| formula | symmetry | system | theory | remark | result |
|---|---|---|---|---|---|
| gaseous MoH2Cl2⁺ | - | quartet, rearranged, cation of: dichlorodihydridomolybdenum | ωB97X-D3(BJ) | a ground state's spin is unsure | maximum Hirshfeld net spin (α − β) at any one hydrogen centre 0.05; Hirshfeld spin population ρ_spin of each Cl 0.16 |
| gaseous SnH2(PH3)⁻ | - | doublet, in loosely held pieces, anion of: dihydrido(phosphine)tin | ωB97X-D3(BJ) | - | minimum Sn-H distance 1.799 Å; distance between the tin and phosphorus atoms 3.959 Å |
| the gas-phase reaction Ga(OAc) → Ga + OAc | - | - | a collision-limit estimate on ωB97M-V//PBE0-D3(BJ) | not checked against measurements | log10 of an upper bound on the high-pressure rate constant in s⁻¹ at 200 °C -34.4; log10 of an upper bound on the high-pressure rate constant in s⁻¹ at 300 °C -25.5; log10 of an upper bound on the high-pressure rate constant in s⁻¹ at 400 °C -19.3 |
| polar orthorhombic (Pca21) Hf0.5Zr0.5O2 with N on 3.12% of the anion sites and compensating vacancies on 1.56% of the O sites | - | (001) film at +2% biaxial strain, one quasi-random Hf16Zr16O61N2 cell, single domain, axis 1 the long one and 3 along the polarization as counted from fluorite | DFT (r2SCAN) | not checked against measurements | elastic modulus C44 81 GPa; elastic modulus C55 64 GPa; elastic modulus C66 95 GPa |
| a shorted capacitor of polar (Pca21) ZrO2 (001) between Ta(110) electrodes | - | 8 cation planes thick, bcc Ta strained to fit the film, abrupt single-domain model, polarization counted from cubic fluorite | LDA on r²SCAN+rVV10 geometries | not checked against measurements | out-of-plane electric field E_film (negative if opposed to the polarization P) 0.9 MV/cm |
| amorphous Si3N4 with 4.3 NH2 and 4.3 NH per 100 Å² of surface | - | tricarbonyl(trimethylenemethane)ruthenium adsorbed on a full inhibitor layer of pivalic acid (bound by tBuCOOH + NH2* → C5H9O2* + NH3; 3.4 per nm²), less one molecule per cell,, 1.16 nm² cell | HSE06-D3(BJ)//r²SCAN+rVV10 | not checked against measurements; one patch of a glass that a learned potential made; the slab has a lower form | adsorption energy for molecular (undissociated) adsorption, negative if favorable -0.72 eV |
| interstitial O2 molecule in 2:1:1 amorphous In-Ga-Zn oxide (ratio In:Ga:Zn) | - | at a site beside a void where it rests at charge 0 as a triplet O2 molecule, with O bonded to no metal, and O bonded to Zn at 2.49 Å | HSE06 (relaxed in HSE06) | a learned potential made the glass; not checked against measurements, and a related check on crystals missed; one site in one model; includes a lasting rearrangement of the glass | defect correlation energy U_eff 0.03 eV |
| otherwise clean Si(001)-2×1 | - | reaction SiH2CH3* → SiH2* + CH3* (decomposition of an adsorbed fragment; the group's CH3 moves to a surface Si atom that is bonded to its site, and its Si atom bonds to a surface Si atom that is bonded to its site) at neighbouring atoms of two dimers in one row (Si-SiH2CH3 and Si-H), 2.36 nm² cell | r²SCAN+rVV10 | a bare dimer is flat rather than buckled in some state | d(C–Si) at the TS (bond formed) 2.06 Å; d(Si–Si) at the TS (bond formed) 2.62 Å; R(Si-C) in the transition-state geometry, bond broken 2.27 Å; lower limit of the transition-state imaginary frequency 172 cm^-1 |
| dissociation of an isolated MnI2 molecule into MnI and I⁻ upon capture of a free electron | - | - | B2GP-PLYP-D3(BJ)//ωB97X-D3(BJ) | not checked against measurements | thermochemical threshold E_th(0 K) 0.34 eV |
| reaction Hf(N(CH3)2)(NH)* + H* → Hf(NH)* + HN(CH3)2* on Hf/N-terminated HfN(100) | - | - | optB88-vdW//rev-vdW-DF2 | the same calculation in rev-vdW-DF2 missed its lab check; the program warned about an electronic state; the saddle is only one stage's, and another may be higher; DFT didn't follow the whole path | transition-state energy relative to the separately adsorbed reactants 2.42 eV |
| single Mo atom on freestanding pristine monolayer HfSe2 in the 1T phase | - | - | RPBE on r²SCAN+rVV10 geometries | the same calculation in r2SCAN+rVV10 missed its lab check; may not be converged | binding energy at the most stable site, relative to the free atom (positive = bound) 2.84 eV; energy at the top of the pass-through barrier, relative to the atom far from the sheet -1.09 eV |
| gas-phase oxidative addition Rh(C2H4)(acac) + CH3CH2I → Rh(C2H4)(C2H5)(acac)I | - | acac: acetylacetonate | r²SCAN-D4//ωB97X-D3(BJ) | the same calculation in ωB97M-V missed its lab check on transition metals' reaction enthalpies | 298 K reaction enthalpy -174.9 kJ/mol |
| Ca-alloyed SrTiO3 perovskite with 4 Ca on the Sr sublattice per 8 formula units | - | one quasi-random cell, (001) film at -3% biaxial strain, space group P42mc, pseudocubic axes a ≤ b | DFT (PBEsol) | not checked against measurements; the perovskite cell's tilts and polarity may come from its cation order; for one orientation of the dopants; omits the quantum motion that keeps real SrTiO3 non-polar; includes local shifts around the defects | average polar displacement of Ti along a 0.000 Å; average Ti polar off-centering along b 0.000 Å; mean Ti polar displacement along the c axis 0.276 Å |
| B substituting for Si at the Σ5 (310)[001] symmetric tilt grain boundary in fluorite CoSi2 | - | one solute atom per 0.89 nm² | DFT (PBEsol) | not checked against measurements; the fracture surfaces are metastable | ΔW_sep per solute atom (Rice-Wang), solute at the most stable site of either fracture surface, negative for embrittlement -0.37 eV |
| HI decomposition (HI* → H* + I*) over O-modified Mo(110) with 10.7 O adatoms per nm² | - | 1.12 nm² cell | RPBE//rev-vdW-DF2 | the layer has a lower arrangement that the search missed; any barrier to entering the layer is left out; the saddle is mainly another motion than the bond's breaking | apparent activation energy relative to the gas-phase reactant 0.20 eV |
| orthorhombic (oIII, Pca2_1) ZrO2 with 3.12% of its oxygen sites left vacant without charge compensation | - | (111) film at +2% biaxial strain, Zr32O62 cell, single domain, axis 1 the long one and 3 along the polarization as counted from fluorite | DFT (LDA) | not checked against measurements | d33,eff of a clamped film along the film normal -0.53 pm/V |
| bare NiSi(010), in the setting Pnma, whose b is the shortest axis | - | C atom (bonded to 3 H and C) of intact adsorbed EtOH, coverage 0.89 per nm² | RPBE ΔSCF on r²SCAN+rVV10 geometries | its lab check passed, but had no case like this; the thin slab distorts; the surface is metastable, as it has a lower form; the hole is probably overscreened in this small cell | binding energy of the C 1s photoemission line (zero at the Fermi level, calibrated using one measured line) 285.66 eV |
| AlMe3 adsorbed on Ge(100)-(2×1), with one Cl on each dimer atom | - | coverage 0.78 per nm², intact | RPA+rSE@PBEsol//r²SCAN+rVV10 | not checked against measurements; counts from the monomer, though the vapour can be largely dimers; at best metastable, as a reacted form is lower in r2SCAN+rVV10 | adsorption energy (negative if bound) -0.41 eV |
| α-Al2O3 | No. 167 | Pt interstitial, charge 0 | DFT (r2SCAN) | - | Bader atomic charge at a single O site (distance to defect centre: 1.9 Å) -1.39 e; Bader atomic charge at a single O site (distance to defect centre: 2.0 Å) -1.43 e; Bader atomic charge at a single Al site (distance to defect centre: 2.2 Å) 2.42 e; Bader atomic charge at a single O site (distance to defect centre: 2.4 Å) -1.63 e; mean Bader charge on 3 Al atoms at 2.4 Å from the defect centre 2.49 e; Bader atomic charge at a single O site (distance to defect centre: 2.5 Å) -1.65 e |
| Ca2In | Pnma | r2SCAN structure, axes b < a < c | LAK | - | mean Fermi velocity v_F 3.24 ×10⁵ m/s |
| antipolar orthorhombic Pbca ZrO2 with a silicon cation fraction of 12.5% | - | stress-free, one quasi-random Zr28Si4O64 cell | DFT (LDA) | not checked against measurements; the monoclinic phase is strongly distorted; a more distorted form of the stress-free monoclinic phase is lower | energy above the monoclinic phase 65.6 meV per formula unit |
| CH2NH2(ads) → CH2(ads) + NH2(ads) on hexagonal MoSi2(10-11) (Si termination) | - | - | harmonic transition-state theory on optB88-vdW//rev-vdW-DF2 | the same calculation in rev-vdW-DF2 missed its lab check on barriers; the surface itself rearranges | log10 of the forward rate constant in s⁻¹ at 200 °C 2.4; log10 of the forward rate constant in s⁻¹ at 300 °C 4.5; log10 of the forward rate constant in s⁻¹ at 400 °C 5.9 |
| AlN(10-10) surface terminated by one NH2 per top-layer Al and one H per top-layer N | - | reaction N-H* + Hf(NEtMe)4 → N-Hf(NEtMe)3* + HNEtMe (first ligand exchange), 0.93 nm² cell | HSE06-D3(BJ)//r²SCAN+rVV10 | not checked against measurements | energy of adsorption before reaction, with negative values for bound states -1.31 eV; E(separated products) − E(separated reactants) -0.87 eV; energy of reaction from isolated reactants to isolated products, at the best site identified -1.18 eV; energy of reaction from isolated reactants to adsorbed products, before any product desorbs -0.93 eV; desorption energy of the gas-phase product 0.05 eV |
| antipolar orthorhombic (Pbca) Hf0.5Zr0.5O2 with Ce on 6.25% of the cation sites | - | clamped to the polar phase's (111) plane at -1% biaxial strain, in its own lowest orientation, one quasi-random Hf15Zr15Ce2O64 cell | r²SCAN+rVV10 | - | effective coordination number of Ce 6.8; mean bond length of cerium atoms 2.255 Å; effective coordination number of Hf 6.9; mean bond length of hafnium atoms 2.132 Å; effective coordination number of Zr 6.8; mean bond length of zirconium atoms 2.145 Å |
| non-crystalline MgSiO3 | - | reaction Si-O + H2O → Si-OH + H-O of one molecule with one Si-O bond, at one 1.71 Å bond picked for a low product, with the attacked Si bonded to 4 O, and the leaving O to 2 Si and 1 Mg at angles of 112° and 112° to the bond, at the transition state | r²SCAN+rVV10 | a learned potential made the glass; other bonds change too | imaginary normal-mode frequency with the remainder of the glass matrix immobilized 265 cm^-1; Si–O distance (attacked atom to leaving atom) 1.80 Å; Si(attacked)–O(molecule) distance 2.14 Å; distance between the O of the molecule and the transferred H 1.41 Å; distance between the leaving-group oxygen and the transferring hydrogen 1.06 Å |
| amorphous oxide with a metal composition of In:Ga:Zn = 2:2:1 | - | Ga atom (with a share of the trapped electrons; neighbours O at 1.84, 1.92 and 2.02 Å; nearest metal In at 2.64 Å; 3.41 Å from the defect) at interstitial H (charge -1; as a hydroxyl; nearest metals Ga at 2.7 Å, In at 2.7 Å, In at 2.8 Å, In at 2.9 Å and In at 3.1 Å) | LAK on r²SCAN geometries | such values missed their lab check; a learned potential made the glass; metals trap two of the electrons, and in HSE06 such forms are almost never as stable as charge +1; the sign means little, as η is near 1 | C_Q(⁷¹Ga) 27.3 MHz; η_Q 0.93 |
| gas-phase ion-pair formation e⁻ + ZrF4(NCMe) → ZrF3(NCMe)⁺ + F⁻ + e⁻ | - | NCMe: acetonitrile | B2GP-PLYP-D3(BJ)//ωB97X-D3(BJ) | not checked against measurements | thermochemical threshold E_th(0 K) 8.93 eV |
| CaPd2P2 | I4/mmm | r2SCAN structure | LAK + Boltzmann transport with a constant relaxation time | the same calculation in r2SCAN missed its lab check on Hall coefficients for a constant mean free path; the mean Hall coefficient's sign depends on the scattering that is assumed | weak-field ordinary Hall coefficient at 295 K with the magnetic field along the a axis -0.742 ×10⁻¹⁰ m³/C; 295 K low-field ordinary Hall coefficient (B along c, electrons negative, holes positive) 0.662 ×10⁻¹⁰ m³/C; 295 K ordinary Hall coeff. (low field, avg. over directions, − for electrons, + for holes) -0.274 ×10⁻¹⁰ m³/C |
| gas-phase dissociative electron attachment e⁻ + AlH2(hmds) → AlH2 + hmds⁻ | - | hmds: bis(trimethylsilyl)amido | r²SCAN-D4//ωB97X-D3(BJ) | not checked against measurements | thermochemical threshold E_th(0 K) 2.03 eV |
| M-phase (P21/c) Hf0.5Zr0.5O2 (-111) film with 5 layers of metal ions and vacuum on both sides | - | Hf and Zr in alternate planes, 2×1 cell, bare | r²SCAN+rVV10 | not checked against measurements | surface stress σ_s parallel to the 13.45 Å side of the cell (+ tensile, − compressive) 3.76 N/m; surface stress in the in-plane direction orthogonal to the 13.45 Å edge of the surface cell (positive values tensile) 2.30 N/m; absolute off-diagonal component of the surface stress tensor, with one axis along the 13.45 Å cell edge 0.13 N/m |
| amorphous In-Ga-Zn oxide (In:Ga:Zn = 3:2:1) | - | In atom (neighbours O at 2.08, 2.16, 2.18, 2.18 and 2.28 Å; H at 1.94 Å; nearest metal Ga at 3.09 Å; 1.94 Å from the defect) at an O vacancy holding one H (charge -1; as H on metal; the missing O was bonded to 3 In and 1 Ga; nearest metals Ga at 2.0 Å, In at 2.3 Å, In at 2.3 Å, In at 2.8 Å and Zn at 3.5 Å) | LAK ΔSCF on r²SCAN geometries | not checked against measurements; a learned potential made the glass; it may ionize in a larger cell; metals trap two of the electrons, and in HSE06 such forms are almost never as stable as charge +1; includes a lasting rearrangement of the glass; without the cell's charged background, about 0.2 eV higher per unit of positive charge | indium 3d core-level binding energy minus its mean value in the film without defects -0.21 eV |
| gas-phase dissociative ionization e⁻ + SiH3(nPr) → SiH2(nPr)⁺ + H + 2 e⁻ | - | - | CCSD(T)//ωB97X-D3(BJ) | not checked against measurements | thermochemical threshold E_th(0 K) 10.88 eV |